- GeLu2O7Si (Cm), neutral Cu interstitial defect, 33-atom supercell: r²SCAN+rVV10 total spin moment ms of the cell 1 μ_B, maximum atom-resolved spin moment 0.095 μ_B
- 2H-tungsten disulfide (P6_3/mmc), Cd-on-W substitution, substituted fraction x = 1/8: LDA (remark: doubtful) total spin moment ms of the cell 0.165 μ_B, maximum atom-resolved spin moment 0.017 μ_B